First-principles data

With r2SCAN+rVV10, we obtain for the band of the antisymmetric Ga-F stretch of F bonded to two Ga (4 modes per cell) on fluorinated β-Ga2O3(010), with 2.9 terminal F and 8.7 bridging F per nm² (1.4 nm² cell) (remark: noisy force constants) a Cartesian force constant between the bond's two atoms (along the bond) of 12.1 eV/Å².